## Ge2H6O2S in Cmcm, -0.75% uniaxial strain along [010]
HSE06+D3 results
calculated band gap: 4.22 eV

## Ge3SnSe2Te2 in #99
HSE results
calculated band gap: 0.57 eV

## MgCdY6Sn4 in P4/mmm
HSE results
calculated band gap: 0.00 eV

## Ba4Rh2AgAuN2 in #123, P4/mmm order with 0% unlike pairs
TM results
calculated band gap: 0.00 eV

## Ru3Co3Ni in #107, -4.5% biaxial strain in the (001) plane
PBEsol+DMFT results
calculated band gap: 0.00 eV

## Ba2ZrPbO6 in #123
HSE results
calculated band gap: 1.65 eV

## Sr3CuPtO6 in #15
GW (G0W0@r²SCAN) results
calculated band gap: 3.08 eV

## WMo3S4Te4 in #187, +2.25% shear strain between [11-20] and [1-100]
BEEF-vdW results
calculated band gap: 0.00 eV